When a single Mo adatom on the W(110) surface alloy with 25 at.% Cu in the outermost layer is calculated with r2SCAN+rVV10 (remark: the added element's arrangement is assumed), the nearest-neighbor W distance at the lowest-energy site is 2.40 Å, the had at the global-minimum site (zero at the clean surface's outermost atom) is 1.82 Å, the Bader charge at the preferred adsorption site is -0.06 e and the adatom spin moment magnitude (Hirshfeld) at the preferred adsorption site is 0.00 Bohr magnetons.